Computed values

1. CdHgZn2Te4 (No. 160), biaxially strained by +0.75% in the (0001) plane: PET-OMAD-S (machine-learned potential) energy relative to the unstrained cell 0.867 meV/atom, mean in-plane stress, positive in tension 0.571 GPa
2. Ba3ZrTi2O9 (No. 99), ε_[100] = -1.2%, uniaxial: PET-OMat-S (machine-learned potential) energy relative to the unstrained cell 1.143 meV/atom, uniaxial stress, positive in tension -2.105 GPa
3. Ti3HfCN3 (No. 38), biaxially strained by +0.75% in the (100) plane: PET-OMat-S (machine-learned potential) energy relative to the unstrained cell 1.788 meV/atom, mean in-plane stress, positive in tension 3.685 GPa
4. Zr2Pd5Zn5 (No. 8), ε_biax = +1.6% in the (001) plane, all other strains zero: PET-OMat-S (machine-learned potential) energy relative to the unstrained cell 7.125 meV/atom, mean in-plane stress, positive in tension 4.154 GPa
5. Ba2LaNbO6 (No. 12), biaxially strained by +0.75% in the (010) plane: r2SCAN energy relative to the unstrained cell 1.144 meV/atom, mean in-plane stress, positive in tension 1.693 GPa
6. Co3NiSi8 (No. 166), biaxially strained by -1% in the (10-10) plane: PET-OMat-S (machine-learned potential) energy relative to the unstrained cell 2.165 meV/atom, mean in-plane stress, positive in tension -2.720 GPa
7. WMoPt3Al7 (No. 149), biaxially strained by -3% in the (11-20) plane: PET-OMat-S (machine-learned potential) energy relative to the unstrained cell 22.49 meV/atom, mean in-plane stress, positive in tension -8.172 GPa
8. W3MoS8 (No. 25), biaxially strained by -2.4% in the (010) plane: GFN1-xTB (tight binding) energy relative to the unstrained cell 14.52 meV/atom, mean in-plane stress, positive in tension -5.906 GPa